According to DFT (r2SCAN), the (01-12) surface of Hf2Zr6N (P-3m1) has a specific surface energy of 1.80 J m-2.